Calculated properties

An Au-on-Ni substitution in hexagonal MnNiGe (P6$_3$/mmc, hexagonal) (Au doping level: 25%) was studied in PW91, where its DOS near E$_F$ (about ±0.4 eV) equals 0.613 states/eV per atom, its spin polarization near the Fermi level equals -15.63 %, its total magnetization of the cell equals 12.55 Bohr magnetons and its maximum atom-resolved spin moment equals 3.609 Bohr magnetons. BaCuO2 (Cmcm) was studied in PBEsol+D3(BJ), where its DOS near E$_F$ (about ±0.4 eV) equals 0.182 states/eV per atom. An As-on-Se substitution in Sc$_2$CuS$_3$Se (P-6m2, hexagonal) (substitution level 1/4) was studied in LDA, where its DOS near E$_F$ (about ±0.4 eV) equals 0.462 states/eV per atom, its total magnetization of the cell equals 0.000 Bohr magnetons and its maximum atom-resolved spin moment equals 0.000 Bohr magnetons. A Zn-on-Ga substitution (4-fold site) in Ga$_3$Te$_4$ (Fd-3m, cubic) (Zn doping level: 16.7%) was studied in revPBE, where its DOS near E$_F$ (about ±0.4 eV) equals 0.250 states/eV per atom. TaRhTe$_4$ (Pmn2$_1$, orthorhombic) was studied in r²SCAN+D3(BJ), where its DOS near E$_F$ (about ±0.4 eV) equals 0.246 states/eV per atom. Within PBEsol, Hf$_5$ZrN$_6$ (C2/m, monoclinic) is found to have a DOS near E$_F$ (about ±0.4 eV) of 0.290 states/eV per atom. An Ag-on-Ni substitution (site 1 of 4) in ordered TiNiGe$_{0.25}$Si$_{0.75}$ (Pm, monoclinic) (Ag doping level: 12.5%) was studied in PBEsol (remark: doubtful: the average over energy may be far from the value at the Fermi level itself, and can even change the other way), where its DOS near E$_F$ (about ±0.4 eV) equals 0.547 states/eV per atom. Within AM05, B1 scandium nitride is found to have a DOS near E$_F$ (about ±0.4 eV) of 0.038 states/eV per atom. Within PBE, an O-on-N substitution in Mn$_3$SnN (R-3m, rhombohedral) (substitution level 1/6) is found to have a DOS near E$_F$ (about ±0.4 eV) of 0.670 states/eV per atom, a total magnetization of the cell of 0.000 Bohr magnetons and a maximum atom-resolved spin moment of 2.490 Bohr magnetons. Sr substituting for Ba (5-fold site) in Ba5Al5Pb (P-6m2) (1 in 15) was studied in PBE, where its DOS near E$_F$ (about ±0.4 eV) equals 0.456 states/eV per atom. Within LDA, RuCuGa4 (Pmmm) is found to have a DOS near E$_F$ (about ±0.4 eV) of 0.377 states/eV per atom. Within PBEsol, a Sb-on-Si substitution in B31 nickel monosilicide (substitution level 1/16) is found to have a DOS near E$_F$ (about ±0.4 eV) of 0.291 states/eV per atom. Within revPBE, a neutral interstitial H atom in Al$_6$N$_5$P (P3m1, trigonal) (36-atom supercell) (remark: doubtful) is found to have a DOS near E$_F$ (about ±0.4 eV) of 0.087 states/eV per atom. A two-dimensional (2D) nanosheet of Ti$_3$WTe$_6$S$_2$ was studied in WC, where its DOS near E$_F$ (about ±0.4 eV) equals 0.714 states/eV per atom. Within PBE, a Cl-on-N substitution (site 2 of 2) in Ti$_4$CN$_3$ (Pmmm, orthorhombic) (Cl doping level: 16.7%) is found to have a DOS near E$_F$ (about ±0.4 eV) of 0.451 states/eV per atom. Within AM05, S substituting for N in TiNbN2 (I41/amd) (6.25% S) is found to have a DOS near E$_F$ (about ±0.4 eV) of 0.420 states/eV per atom.